Simulation summary

Task: estimate the MEAM (force field) result for TiNi (P4/mmm) (remark: doubtful: the cell and its end members may not have kept one structure).
Answer: alloy formation energy referenced to the Fm-3m phases of titanium and nickel -398.9 meV per atom